1. Mo₂CSi in Pmn2₁: SevenNet-0 (machine-learned potential) ΔEf -0.20 eV per atom
2. In5Sb4Bi in R3m, (11-20) surface, 9.3 Å film: PBE+D3 E_vac − E_CBM 3.55 eV